beta-gallia, C–Li complex (C<sub>O</sub>–Li<sub>Ga</sub>), charge +1, spin 1/2, on the Ga site with 6 O at a mean 2.00 Å and the O site with 4 Ga at a mean 2.01 Å, about Cs symmetry, nucleus: Li with 3 O at 1.78 to 1.92 Å and 1 C at 2.11 Å, part of the defect, 2.11 Å from the atom with the most spin; HSE06 (remark: this charge is never the stable one); smallest-magnitude principal component of the ⁷Li HFC tensor 16.8 MHz; A(⁷Li) principal value (middle in magnitude) 16.9 MHz; A(⁷Li) principal value (largest in magnitude) 29.6 MHz